formula & symmetry & system & functional & result \\
\hline
monoclinic MoVB3 & C2/m & - & DFT-r2SCAN & electronic density of states near the Fermi level (within about 0.4 eV) 0.370 states/eV per atom \\
NbCo5 & Cmmm & spins ferromagnetic & DFT-r2SCAN & electronic density of states near the Fermi level (within about 0.4 eV) 0.758 states/eV per atom; near-EF spin polarization -56.29 %; maximum local spin moment 1.778 μB \\
Ca3SO6 & R-3 & - & DFT-r2SCAN & mean atomic volume 11.3 Å^3/atom \\
CoCl2 & P-3m1 & - & PBEsol+DMFT & maximum PM-phase persistent d-shell moment 2.875 μB; largest instantaneous d-electron local moment 2.897 μB \\
orthorhombic ScSbTe3 & Cmc2_1 & - & r2SCAN+D3(BJ) & effective mass of electrons 0.30 mₑ \\
trigonal TiBaAs2O8 & P-3 & (0001)-plane biaxial strain: +3% & ωB97X & theoretical minimum direct band gap 9.688 eV \\
tetragonal Al4Au3La2Ge & P-4m2 & under uniaxial strain of -3% in the [100] direction & r2SCAN+SOC & mean atomic volume 20.3 Å^3/atom \\
rhombohedral Ni2PtSi4 & R-3m & - & MACE-MPA-0 (machine-learned potential) & elastic stiffness constant C44 82.69 GPa; Hill-averaged Poisson ratio 0.338; polycrystalline longitudinal elastic wave velocity vl 5.864 km/s; isotropic aggregate VS 2.902 km/s; elastic Debye temperature θD 403.0 K \\